Computed values

crystal	case	method	remark	E_vac(modified) − E_vac(unmodified), each relative to the potential deep in the slab [eV]
initially clean anatase TiO2(101) after adsorption of 2.6 HCl/nm²	1.16 nm² surface cell	rev-vdW-DF2//r2SCAN+rVV10	-	0.51
Br-exchanged hydroxylated wurtzite ZnO(0001) (initially 5.6 bridging OH per nm², 0.9 OH per nm² converted to Br)	1.08 nm² surface cell	HSE06//r2SCAN+rVV10	a rebuilt layer, which a real surface needn't reach; the polar slab has an unscreened field	0.86
initially clean amorphous HfO2 with 7.5 O atoms per nm² each replaced by 2 F	1.20 nm² surface cell	rev-vdW-DF2//r2SCAN+rVV10	a rebuilt layer, which a real surface needn't reach; one patch of a glass that a learned potential made; the slab may be too thin	1.52
rearranged form of bare β-Si3N4(0001), after replacing 2 N by 3 O at 2.7 places per nm²	1.50 nm² surface cell	HSE06//r2SCAN+rVV10	a rebuilt layer, which a real surface needn't reach	0.24
partially F-substituted Si(111):H (one H per top Si atom, 0.9 H nm⁻² exchanged for F)	1.15 nm² surface cell	r2SCAN+rVV10	this method missed its lab check on level shifts	0.20
initially clean AlN(10-10) with 9.7 adsorbed HCl molecules per nm²	0.93 nm² surface cell	rev-vdW-DF2//r2SCAN+rVV10	a rebuilt layer, which a real surface needn't reach	2.47
initially bare Si0.5Ge0.5(100), with buckled dimers (p(2×2)), after adsorbing 1.6 Br per nm²	1.23 nm² surface cell	rev-vdW-DF2//r2SCAN+rVV10	one random arrangement of the alloy; r2SCAN+rVV10 missed its lab check on level shifts	0.35
restructured a-SiO2 terminated by free OH after adsorption of 5.5 HCl molecules per nm²	1.45 nm² surface cell	HSE06//r2SCAN+rVV10	a rebuilt layer, which a real surface needn't reach; one patch of a glass that a learned potential made	0.30